[r²SCAN+rVV10] SiF4 in I-43m: formation energy from the elements = -3.40 eV/atom
[r²SCAN] OsKCs2O5F in P4mm: formation energy from the elements = -1.80 eV/atom
[HSE06] BaK4O3 in Imm2: formation energy from the elements = -1.35 eV/atom
[r²SCAN+rVV10] CsMnCrTe2 in I-4m2: formation energy from the elements = -0.78 eV/atom
[r²SCANh] BaLiSeF in P4/nmm: formation energy from the elements = -2.78 eV/atom
[PBE] Au2Sr in P6/mmm: formation energy from the elements = -0.74 eV/atom
[r²SCAN+rVV10] Fe2CoNiSe8 in P2/m: formation energy from the elements = -0.32 eV/atom
[r²SCAN] CaC2 in I4/mmm: formation energy from the elements = -0.14 eV/atom; vs lab value: formation enthalpy = -62.7 kJ/mol (298 K)
[PBE] Mn3Y4I in I4/mmm: formation energy from the elements = 0.16 eV/atom
[r²SCAN+rVV10] MoCuTe2Cl in P-3m1: formation energy from the elements = -0.39 eV/atom
[r²SCAN+rVV10] TiZrN2Cl2 in Pmm2: formation energy from the elements = -1.97 eV/atom
[r²SCAN] BaTe in F-43m: formation energy from the elements = -1.79 eV/atom; vs lab value: BaTe (Fm-3m): formation enthalpy = -269.6 kJ/mol
[HSEsol] Bi2NaCsO4 in C2: formation energy from the elements = -1.25 eV/atom
[r²SCAN] GeSi2O6 in P4/mmm: formation energy from the elements = -2.55 eV/atom
[r²SCAN] In2Bi in R-3m: formation energy from the elements = -0.01 eV/atom
[r²SCAN] LiBO2 in P3121: formation energy from the elements = -2.43 eV/atom; vs lab value: LiBO2 (P21/c): formation enthalpy = -2.674 eV/atom (298 K)
[r²SCAN] Cr3CsOS4 in C2/m: formation energy from the elements = -1.35 eV/atom
[r²SCAN+U] WFeSr2O6 in P21: formation energy from the elements = -2.62 eV/atom
[r²SCAN] FeCu3K3F12 in R-3: formation energy from the elements = -2.42 eV/atom
[r²SCAN] PtCeSb in P63mc: formation energy from the elements = -1.27 eV/atom
[r²SCAN+rVV10] In4As2Se3 in Imm2: formation energy from the elements = -0.52 eV/atom
[r²SCAN] SnInGeTe in P-3m1: formation energy from the elements = -0.23 eV/atom
[r²SCAN+rVV10] KCuRu2O6 in C2/m: formation energy from the elements = -1.17 eV/atom
[r²SCAN] PtPd2Nd in P4/mmm: formation energy from the elements = -0.87 eV/atom
[PBE] AlNbB in Cmcm: formation energy from the elements = -0.54 eV/atom
[r²SCAN+rVV10] PaLuSe4 in P2/c: formation energy from the elements = -1.73 eV/atom
[PBE] LaBaNaTe3 in Cmcm: formation energy from the elements = -1.45 eV/atom
[r²SCAN] MgBaLi in Imma: formation energy from the elements = -0.03 eV/atom
[PBE] Cs2AgI in R-3m: formation energy from the elements = -0.74 eV/atom
[PBE] rock-salt BaO in Fm-3m: formation energy from the elements = -2.52 eV/atom; vs lab value: formation enthalpy = -548 kJ/mol (298.15 K)
[r²SCAN] OsSc3Cl3 in P21/m: formation energy from the elements = -1.59 eV/atom
[r²SCAN] Cs4I3Cl in P4/mmm: formation energy from the elements = -1.88 eV/atom